Computed values

TASK gives a Si vacancy near the SiO2 interface on both polar faces of 4H-SiC (model 3) (interface 1: SiO2 on the (0001) Si-polar face of 4H-SiC, site 3.2 Å into the 4H-SiC, 4 C neighbours) (remark: one site in one model; a metastable level in HSE06; the defect moves or rebonds away from this site; the same calculation in HSE06 missed its lab check) a defect level (+1/-1) above EV of 4H-SiC of 1.13 eV.